Calculated properties

The reaction N-H* + Mo(C6H6)2 → N-Mo(C6H6)(C6H6·H)* on β-Si3N4(0001) with mixed OH/NH termination (6.0 and 6.0 groups per nm², respectively) (1.50 nm² supercell) was studied in r2SCAN+rVV10 (remark: this method missed its lab check on barriers; a higher saddle may lie on the way; a lower path may exist; a structure isn't fully relaxed; from a constrained structure, not a true saddle; its electronic state is in doubt; the path was followed in a higher electronic state; the saddle may be that of another motion; the slab has a lower form), where its TS energy relative to separated reactants equals 2.01 eV.
Within r2SCAN on r2SCAN+rVV10 geometries, the reaction Si-CH3 + CH3OH → Si-OCH3 + CH4 of one molecule with one Si-CH3 bond in hydrogenated a-SiCN containing 39 atom % H (Si36N22C28H54 supercell) (single site selected for a low product, r(Si–C) = 1.86 Å, 1 H + 2 N + 1 C on the attacked Si, 3 H + 1 Si on the leaving C, angles to the bond 105°/107°/120°) (remark: barely checked against measurements; the glass is a bond-switching model; probably about 0.2 eV too low, to judge by coupled cluster on molecules) is found to have a relative TS energy ΔE_TS (w.r.t. the gas-phase reactant and guest-free glass) of 2.47 eV and an E_a (from the molecule's lowest state next to the bond) of 2.50 eV.
The reaction Si-O + HF → Si-F + H-O of one molecule with one Si-O bond in a-Zn2SiO4 (at a representative 1.65 Å Si–O bond, with the attacked Si coordinated by 4 O, and the leaving O by 1 Si and 2 Zn at 117° and 134° to that bond) was studied in rev-vdW-DF2 on r2SCAN+rVV10 geometries (remark: barely checked against measurements; a learned potential made the glass; other bonds change too; probably about 0.2 eV too low, to judge by coupled cluster on molecules; the search is unsure in glasses with a metal; the highest of 3 saddles), where its relative TS energy ΔE_TS (w.r.t. the gas-phase reactant and guest-free glass) equals 0.90 eV.
Within HSE06-D3(BJ)//r2SCAN+rVV10, the reaction O-H* + MoO2Cl2 → O-MoO2Cl* + HCl at a full inhibitor layer of hexafluoroacetylacetone (enol) (bound by Hhfac + OH* → C5HO2F6* + H2O; 2.7 per nm²), less one molecule per cell, on amorphous Al2O3 with 7.2 OH/nm² (1.11 nm² supercell) (remark: not checked against measurements; one patch of a glass that a learned potential made; the slab has a lower form) is found to have a TS energy relative to separated reactants of 0.05 eV, a ΔE‡ (from the adsorbed state) of 0.66 eV, a ΔE, separated reactants → adsorbed products of -0.18 eV and an E(separated products) − E(separated reactants) of -0.09 eV.
The reaction [C4H9S]* + MoCl5 → Cl* + [C4H9S]MoCl4 at a full inhibitor layer of butanethiol (bound by BuSH → C4H9S* + H*; 0.8 per nm²) on bare amorphous HfO2 (1.19 nm² cell) was studied in optB88-vdW//r2SCAN+rVV10 (remark: not checked against measurements; one patch of a glass that a learned potential made), where its TS energy relative to separated reactants equals -1.41 eV, its ΔE‡ (from the adsorbed state) equals 1.15 eV, its ΔE, separated reactants → adsorbed products equals -2.06 eV and its E(separated products) − E(separated reactants) equals -0.77 eV.
The reaction C-H* + RuO4 → C-(RuO4·H)* at a full inhibitor layer of butylphosphonic acid (bound by BuPO3H2 + OH* → PC4H10O3* + H2O; 0.7 per nm²) on SiOCH, modeled as methylated amorphous SiO2 with 2.8 Si-CH3 and 1.4 OH per nm² (1.45 nm² supercell) was studied in ωB97M-V//r2SCAN+rVV10 (remark: not checked against measurements; its electronic state is in doubt; one patch of a glass that a learned potential made; the slab may have a lower form), where its TS energy relative to separated reactants equals 0.94 eV, its ΔE‡ (from the adsorbed state) equals 1.34 eV and its change in transition-state energy due to the inhibitor (inhibited − uninhibited, most favorable site on each) equals 0.15 eV.
The reaction HfCp2Me2 → Hf(C5H5)Me2* + C5H5* (HfCp2Me2 = bis(cyclopentadienyl)dimethylhafnium) on bare C54 TiSi2(001) surface (1.57 nm² supercell) was studied in rev-vdW-DF2//r2SCAN+rVV10 (remark: r2SCAN+rVV10 missed its lab check on barriers; other bonds change too; the saddle may be that of another motion; the slab has a lower form), where its TS energy relative to separated reactants equals -1.09 eV.
Within rev-vdW-DF2//r2SCAN+rVV10, the reaction Hf(NMe2)4 → C8H23HfN4* + H* (by C-H scission; Hf(NMe2)4 = tetrakis(dimethylamido)hafnium) at a full inhibitor layer of benzaldehyde (bound by benzaldehyde → C7H5O* + ½ H2; 2.0 per nm²) on pristine W(110) (1.48 nm² supercell) (remark: not checked against measurements) is found to have a TS energy relative to separated reactants of -0.14 eV, a ΔE‡ (from the adsorbed state) of 0.54 eV, a change in transition-state energy due to the inhibitor (inhibited − uninhibited, most favorable site on each) of 2.90 eV and a ΔE, separated reactants → adsorbed products of -1.08 eV.
Within optB88-vdW//r2SCAN+rVV10, the reaction [C4H10O3P]* + Mo(CO)6 → [C4H10O3P]Mo(CO)5* + CO at a full inhibitor layer of butylphosphonic acid (bound by BuPO3H2 → PC4H10O3* + ½ H2; 5.9 per nm²), less one molecule per cell, on pristine Mo(110) (1.54 nm² supercell) (remark: not checked against measurements; from a constrained structure, not a true saddle; the reference layer relaxed to a lower form) is found to have a TS energy relative to separated reactants of 5.38 eV and a ΔE‡ (from the adsorbed state) of 5.97 eV.
Within r2SCAN+rVV10, the reaction O-H* + Hf(NMe2)4 → O-Hf(NMe2)3* + HNMe2 (Hf(NMe2)4 = tetrakis(dimethylamido)hafnium) at a full inhibitor layer of trimethoxy(propyl)silane (bound by Si(nPr)(OMe)3 + H* → SiC5H13O2* + CH4O; 1.6 per nm²) on amorphous Ta2O5 with 4.7 OH per nm² (1.27 nm² cell) (remark: not checked against measurements; one patch of a glass that a learned potential made; other bonds change too; the slab has a lower form) is found to have a TS energy relative to separated reactants of -1.55 eV, a ΔE, separated reactants → adsorbed products of -2.14 eV and an E(separated products) − E(separated reactants) of -1.84 eV.
Within r2SCAN+rVV10, the reaction Si-C + NH3 → Si-NH2 + H-C of one molecule with one Si-C bond in amorphous SiOCN containing 11 atomic percent hydrogen (modeled as Si40O40N18C10H14) (at one 1.98 Å bond picked for a low transition state and for a low product, with the attacked Si bonded to 2 O, 1 N and 1 C, and the leaving C to 2 H and 2 Si at angles of 97°, 109° and 140° to the bond) (remark: barely checked against measurements; the glass is a bond-switching model; probably about 0.2 eV too low, to judge by coupled cluster on molecules) is found to have a relative TS energy ΔE_TS (w.r.t. the gas-phase reactant and guest-free glass) of 0.21 eV.
The reaction O-H* + Ru(tmm)(CO)3 → O-Ru(CO)3(tmm·H)* (Ru(tmm)(CO)3 = tricarbonyl(trimethylenemethane)ruthenium) at a full inhibitor layer of butanethiol (bound by BuSH + OH* → C4H9S* + H2O; 5.6 per nm²), less one molecule per cell, on Cu2O(100) with a bridging OH density of 5.6 nm⁻², as a model of the native oxide on Cu (1.43 nm² supercell) was studied in r2SCAN+rVV10 (remark: not checked against measurements; from a constrained structure, not a true saddle), where its TS energy relative to separated reactants equals 3.86 eV, its ΔE‡ (from the adsorbed state) equals 4.41 eV and its change in transition-state energy due to the inhibitor (inhibited − uninhibited, most favorable site on each) equals 3.67 eV.